Calculated properties

| formula | symmetry | functional | result |
|---|---|---|---|
| orthorhombic BaMg₄Pd | Pmma | r²SCAN | ε″ (interband, 3 eV) 5.5; ε″ (interband, 5 eV) 2.3 |
| trigonal Nb₄Al₂CN | P-3m1 | r²SCAN | DOS at the Fermi level 0.29 per eV per atom |
| monoclinic Cs₂Sn₃Br₈ | C2/m | r2SCAN+rVV10 | volume 39.5 A^3/atom |
| orthorhombic Mg₂GaPN₄ | Pmn2₁ | r2SCAN+SOC | energy separation of the spin-split valence bands 0.00 meV; conduction-band spin splitting Δc 0.00 meV |